First-principles data

HSE06 gives NbTiC2 (Pmmn) a B_0 of 306 GPa.

r²SCAN gives intermetallic CuCo3Pt2 (P2/m) a mean atomic volume of 12.8 Å³/atom.

r²SCAN predicts that AgCu2SbTe4 (I-42m) (+1.5% isotropic strain within the (110) plane) has a density of states N(E) averaged over approximately E_F ± 0.2 eV of 0.197 states/eV per atom, an E(ε) − E(0) of 3.459 meV atom⁻¹ and an average in-plane stress (tensile positive) of 1.220 GPa.

PBEsol predicts that Lu2InSe (R-3m) (on the lattice of Sc2InSe) has an in-plane ρ_0 × λ (⊥ c) of 16.63 10⁻¹⁶ Ω m² and an out-of-plane (c-axis) ρλ product of 19.35 10⁻¹⁶ Ω m².

HSE06 gives cesium actinium selenide (CsAcSe2) (P6_3/mmc) a calculated E_g^dir of 3.462 eV.

PBEsol gives intermetallic Mg2HfZn3 (P4/mmm) a density of states N(E) averaged over approximately E_F ± 0.2 eV of 0.380 states/eV per atom, a Hill-averaged shear modulus G_H of 44.68 GPa, an aggregate Young's modulus Y (VRH) of 111.3 GPa, an elastic stiffness coefficient c11 of 111.2 GPa, an elastic stiffness coefficient c12 of 59.60 GPa and an elastic stiffness coefficient c13 of 55.43 GPa.

PBEsol predicts that ordered Hg0.25Zn0.5Cd0.25S0.25Se0.75 (Cm) (+0.75% isotropic strain within the (001) plane) has a mean atomic volume of 24.5 Å³/atom.

HSE06 gives intermetallic CoPt3 (Pm-3m) (+3% biaxial (001) strain at constant perpendicular cell length) a density of states N(E) averaged over approximately E_F ± 0.2 eV of 0.519 states/eV per atom, a spin polarisation near the Fermi level of -12.53 %, a maximum local spin moment of 2.550 μB, an E(ε) − E(0) of 34.37 meV atom⁻¹ and an average in-plane stress (tensile positive) of 11.72 GPa. In experiments on unstrained CoPt3 (Cu3Au type, Pm-3m), the ordered moment is 1.64 μB (for Co, atomically ordered).

MS-B86bl gives Mg2Pd3In (R-3m) a mean atomic volume of 18.1 Å³/atom.

HSE06 gives rubidium silver rhodium fluoride (RbAg2RhF6) (R-3) (+1.6% biaxial (11-20) strain at constant perpendicular cell length) a calculated E_g^dir of 3.774 eV.

HSE06 predicts that titanium vanadium germanide (TiVGe) (I4/mmm) has a density of states N(E) averaged over approximately E_F ± 0.2 eV of 0.428 states/eV per atom.

LDA gives ordered SnS0.2Se0.4Te0.4 (R3m) a formation energy per atom of -0.33 eV/atom.

r²SCAN predicts that Hf3ZrB2S2 (P3m1) has a formation energy per atom of -1.36 eV/atom.

PBEsol predicts that Fe4Pt4AlGa (P2/m) has a density of 13.64 g/cm3, an average nearest-neighbor distance ⟨d_NN⟩ of 2.573 angstrom, a lattice parameter a of 5.797 angstrom, a unit cell dimension b of 3.734 angstrom, a c of 6.193 angstrom and a β angle of the conventional unit cell of 92.34 degrees.

PET-OMat-S (machine-learned potential) predicts that intermetallic Zn3Al (Pm-3m) has a formation energy per atom of 0.02 eV/atom.

TASK predicts that ordered CdAs0.5P1.5 (C2) has an average electron effective mass of 0.29 mₑ.